Calculated properties

According to HISS, Pt on the Nb site (Pt_Nb) in A15 niobium-tin (1 out of 24) has a density of states within about 0.4 eV of the Fermi level of 0.679 states/eV per atom.

At the r2SCAN meta-GGA level, a neutral Fe vacancy in Nb2Fe (space group I4/mmm) (27-atom cell) shows a density of states within about 0.4 eV of the Fermi level of 0.785 states/eV per atom, a spin polarisation near the Fermi level of 15.30 %, a net spin moment of the cell of 6.256 μB and a largest spin moment on one atom of 2.115 μB.

In the lab, Pd3Fe (Pm-3m) shows an ordered moment of 2.72 μB (Cu3Au type, for Fe, ordered state). According to DFT (PBEsol), L12 Pd3Fe has a density of states within about 0.4 eV of the Fermi level of 1.016 states/eV per atom, a spin polarisation near the Fermi level of -50.21 % and a largest spin moment on one atom of 3.324 μB.

According to OFR2, Ta4NbCN4 (space group P3m1) has a density of states within about 0.4 eV of the Fermi level of 0.318 states/eV per atom.

According to r²SCAN+SOC, Mn on the Fe site (Mn_Fe) (4-fold site) in tetragonal Fe2UP2 (space group No. 129) (doped with 25% manganese) (remark: doubtful: the average over energy may be far from the value at the Fermi level itself, and can even change the other way) has a density of states within about 0.4 eV of the Fermi level of 0.910 states/eV per atom.

According to DFT (PBEsol), a substitutional Y dopant (Y_Au) in body-centered cubic gold (1 out of 32) has a density of states within about 0.4 eV of the Fermi level of 0.275 states/eV per atom.

According to BEEF-vdW, trigonal Ga2BaGe2 (space group No. 164) has a density of states within about 0.4 eV of the Fermi level of 0.257 states/eV per atom.

According to rev-vdW-DF2, triclinic ordered PtS0.4Se1.2Te0.4 (space group No. 1) has a density of states within about 0.4 eV of the Fermi level of 0.263 states/eV per atom.

According to DFT-LDA, In on the Si site (In_Si) (next to 4 Hf and 4 Si) in monoclinic hafnium disilicide (space group No. 15) (1 out of 20) has a density of states within about 0.4 eV of the Fermi level of 0.237 states/eV per atom.

At the r2SCAN meta-GGA level, a neutral Pd vacancy (site 4 of 5) in MgPd14In (space group P4/mmm) (32-atom cell) shows a density of states within about 0.4 eV of the Fermi level of 1.086 states/eV per atom.

According to rev-vdW-DF2, a neutral Nb interstitial in NbTe5 (space group Cmcm) (36-atom cell) has a density of states within about 0.4 eV of the Fermi level of 0.380 states/eV per atom.

According to HSE06 hybrid DFT, neutral Zn on the Al site (Zn_Al) in orthorhombic AlZn2Ca5 (space group No. 69) (calculated in a cell of 32 atoms) has a density of states within about 0.4 eV of the Fermi level of 0.642 states/eV per atom.

According to SOGGA11, In substituting for Al in Ag4Zn2Al (space group Cmmm) (1 in 4) (remark: doubtful) has a density of states within about 0.4 eV of the Fermi level of 0.281 states/eV per atom.

According to r2SCAN meta-GGA, a neutral C monovacancy (V_C) (site 2 of 3) in rhombohedral ordered Zr0.4Ti0.6C (space group No. 166) (calculated in a cell of 40 atoms) has a density of states within about 0.4 eV of the Fermi level of 0.186 states/eV per atom.

According to DFT-LDA, Rh substituting for Pt (site 1 of 2) in VPt3S8 (space group P-3m1) (1 in 9) has a density of states within about 0.4 eV of the Fermi level of 0.352 states/eV per atom, a spin polarisation near the Fermi level of 47.53 %, a net spin moment of the cell of 3.367 μB and a largest spin moment on one atom of 1.181 μB.

According to PBEsol+U, O on the N site (O_N) (site 4 of 7) in rhombohedral TiZr2Hf4N7 (space group No. 160) (doped with 14.3% oxygen) has a density of states within about 0.4 eV of the Fermi level of 0.349 states/eV per atom.